DFT results

hydrogen interstitial (H_i) in low-density amorphous InGaZnO4, density 5.53 g/cc by HISS (remark: a learned potential made the glass; leaves out levels buried in the valence band) → standard deviation over sites of the occupied Kohn-Sham level of H, charge -1 0.24 eV
hydrogen interstitial (H_i) in amorphous In-Zn oxide with In:Zn = 1:1 by HSE (remark: a learned potential made the glass; probably too shallow; leaves out levels buried in the valence band; some of its traps are shallow in r2SCAN, and may ionise in a larger cell) → standard deviation over sites of the occupied Kohn-Sham level of H, charge -1 0.19 eV
hydrogen interstitial (H_i) in amorphous Ga-Zn oxide with Ga:Zn = 1:5 by DD-PBE0 (remark: a learned potential made the glass; leaves out levels buried in the valence band) → standard deviation over sites of the occupied Kohn-Sham level of H, charge -1 0.22 eV